Calculated properties

We ran HSE06 on copper on the gallium site near the interface of a-Al2O3 on a-InGa3Zn2O8 (4-coordinated site (all O) in amorphous InGa3Zn2O8, 0.4 Å away from interface 1) (remark: one site in one model; the glass itself may hold the carrier; not converged with the cell's size; includes rebonding) and found that its vertical trap level ET − EV(a-InGa3Zn2O8) for charge -2 → -1 is 1.20 eV, its ionic relaxation energy in charge state -1 after a vertical transition from charge state -2 is 1.55 eV and its total mass-weighted displacement, -1/-2 is 21.0 amu^½ Å.
When an O atom (neighbours Ga at 1.84 Å (which has 4 O), Zn at 1.92 Å (4 O), In at 2.07 Å (5 O)) in InGaZnO4 (amorphous, low density, 5.53 g/cm³) (undefected host, quenched structure no. 8, broadening width 1 eV, energies corrected to reproduce the experimental peak in ZnO) is calculated with LAK with a full core hole on r2SCAN geometries (remark: not checked against measurements; a learned potential made the glass), the absorption cross-section at the only O K-edge peak is 1.43 Mb.
When an ordered monolayer of the phosphonic acid C12H27O3P (R-PO(OH)2 → RPO3* + H2, R = dodecyl) on clean Pt(111) is calculated with BEEF-vdW on rev-vdW-DF2 geometries (remark: not checked against measurements; a small difference, which magnifies errors), the grafting energy per additional molecule between grafting densities of 3.75 and 4.28 nm⁻² (negative = favourable) is 0.7 eV and the grafting energy per additional molecule between grafting densities of 4.28 and 5.00 nm⁻² (negative = favourable) is 1.7 eV.
When the aqueous-phase hydrolysis of the Al-P linkage by H3O⁺ in the Al(OH)2(H2O)-PH2 cluster representing AlP (1 M etchant, +3 explicit H2O, hydrolytic cleavage) is calculated with r2SCAN-D4/SMD//B3LYP-D4 (remark: this method missed its lab check; the metal has fewer neighbors than in many solids, so may react far more easily than its film; the metal may hold too few waters; ωB97M-V's barriers on metals are below measured ones), the effective activation Gibbs energy at 25 °C (maximum rise above the lowest preceding minimum, reactants included) is 28.2 kJ/mol and the log10 of the pseudo-first-order Eyring rate constant per bond in s⁻¹ at 25 °C and 1 mol/L etchant is 7.8.
We ran r2SCAN molecular dynamics on one impact of a neutral 5 eV Cl atom on amorphous SiO2 slab bearing 1.4 free OH groups per square nanometer (normal incidence, impact line 0.34 Å from an O atom 0.6 Å below the top and 1.46 Å from a Si atom 1.2 Å below the top, slab at 0 K) (remark: the total energy wasn't well conserved; one trajectory, not a mean; a learned potential made the glass) and found that its kinetic energy of the remaining atoms at the end of the simulation (247 fs) is 2.16 eV, its potential energy change at the end of the simulation (247 fs) is 1.32 eV and its cumulative energy removed by heat-bath damping at the end of the run (t = 247 fs) is 1.66 eV.
We ran r2SCAN ΔSCF on r2SCAN+rVV10 geometries on a C atom (in C5H5Mg; bonded to H, 2 C and Mg; one of 5 alike) of the adsorbed product of the step MgCp2 → Mg(C5H5)* + C5H5* on bare Ge(100), with buckled dimers (p(2×2)) (coverage 0.78 per nm²) (remark: not checked against measurements; the product may have lower forms) and found that its C 1s core-level shift (CLS) referenced to the C atom with H, 2 C and Mg neighbors in an isolated MgCp2 molecule is -0.97 eV, its ΔEIS(C 1s) vs. C bonded to H, 2 C and Mg in gaseous MgCp2 is 0.41 eV and its final-state relaxation contribution to the C 1s core-level binding-energy shift vs. gaseous MgCp2 (C bonded to H, 2 C and Mg) is -1.38 eV.
We ran ωB97X-D3(BJ) on the post-reaction complex of the gas-phase protolysis Ni(CH2CHCH2)2 + HBr → Ni(CH2CHCH2)Br + CH3CHCH2 (in the singlet electronic state) and found that its hydrogen–carbon distance for the bond that the reaction forms is 1.10 Å and its H-C Mayer bond order (bond formed by the reaction) is 0.95.
When the Pt_Zn defect in zincite (ZnO) (1×10²⁰ defects per cm³ in the -1 charge state, 1 unpaired spin each, Pt displaced from the lattice site, without phonon-carrier scattering) is calculated with PBEsol (partly with r2SCAN force constants) + T-matrix and Boltzmann transport (remark: the same calculation in r2SCAN missed its lab check on dopants that give free carriers; the defect's scattering is probably a little low; leaves out scattering by the defect's spin or reorientation; the longest shear waves are probably too slow), the average phonon-defect scattering rate at 0.5 THz due to force-constant changes only is 0.23 ns⁻¹ and the average phonon-defect scattering rate at 1 THz due to force-constant changes only is 8.8 ns⁻¹.
We ran RPBE//r2SCAN+rVV10 on the reaction HBr(g) → Br(surface) + 1/2 H2(g) on initially bare Nb(110), after adsorbing 4.3 Br per nm² (0.92 nm² cell) (remark: r2SCAN+rVV10 missed its lab check) and found that its average reaction energy from zero to this coverage is -2.19 eV.
We ran rev-vdW-DF2 on cyclo[CCCCHCHCH] adsorbed on Si-terminated tetragonal WSi2(112) precovered with 14.5 Si per nm² (1.24 nm² surface supercell) (remark: the surface itself rearranges; the layer rearranges into a lower form than its reference; the search may have missed a lower arrangement of the layer) and found that its smallest bond length between C of the adsorbate and Si of the surface is 1.88 Å, its maximum C-C bond length within the adsorbate is 1.42 Å and its C–H bond distance in the adsorbate is 1.09 Å.
We ran ωB97M-V/C-PCM//B3LYP-D4 on the aqueous cleavage of the Si-Sb bond of SiH2(OH)-SbH2 (a cluster model of antimony-doped silicon) by OH⁻ with N(CH3)4⁺ (3 extra explicit H2O, [preassociated etchant] = 1 M, direct route, no adduct) (remark: this method missed its lab check; the change with temperature is unreliable) and found that its base-10 logarithm of the per-bond Eyring rate in s⁻¹ at 80 °C and a pre-associated etchant concentration of 1 mol L⁻¹ is 5.9.
We ran r2SCAN on HSE06 geometries on the Ca_Al defect in α-Al2O3 (space group R-3c, no. 167) (charge +1, spin 1, about C1 symmetry, nucleus: O with 4 Al at 1.87 to 2.16 Å and 1 O at 2.14 Å, with the most spin, mean of 2 alike) and found that its CQ(¹⁷O) is -6.95 MHz and its Voronoi spin population of the atom is 0.419 electrons.
We ran HSE06 on the Fe_i defect in ZB GaAs (charge +2, spin 2, about C3v symmetry, nucleus: Ga with 4 As at 2.43 to 2.52 Å and 1 Fe at 3.00 Å, 3.0 Å from the atom with the most spin, mean of 3 alike) (remark: the isotropic part lacks core polarization) and found that its principal value of A(⁶⁹Ga) closest to zero is 4.44 MHz, its ⁶⁹Ga principal hyperfine coupling constant (second largest in magnitude) is 4.58 MHz and its largest-magnitude principal value of the ⁶⁹Ga hyperfine tensor is 5.16 MHz.
We ran BEEF-vdW on rev-vdW-DF2 geometries on an ordered monolayer of the thiol C6H6S (R-SH → RS* + ½ H2, R = phenyl) on clean Rh(111) (3.22 × 10¹⁴ molecules/cm², 1 per cell) (remark: this kind of calculation missed its lab check; such changes were mostly too negative) and found that its work function change upon coating is -1.41 eV.
We ran G0W0@ωB97X-D3(BJ)//ωB97X-D3(BJ) on gaseous PdOBr (name: bromooxopalladium) (remark: not checked against measurements) and found that its binding energy of occupied level 13 counted down from the HOMO, degenerate levels counted once is 23.3 eV, its binding energy of occupied level 14 counted down from the HOMO, degenerate levels counted once is 28.1 eV and its binding energy of occupied level 15 counted down from the HOMO, degenerate levels counted once is 31.4 eV.
We ran DD-PBE0 on HSE06 geometries on the Tc_Sn defect in cassiterite (SnO2) (charge +1, spin 1, about C2h symmetry, nucleus: Sn with 6 O at 2.06 to 2.10 Å, 3.73 Å from the atom with the most spin, mean of 2 alike) (remark: the isotropic part lacks core polarization) and found that its Fermi contact term of the ¹¹⁹Sn hyperfine interaction is -32.0 MHz and its ¹¹⁹Sn dipolar hyperfine coupling T (A∥ = a_iso + 2T) is -1.80 MHz.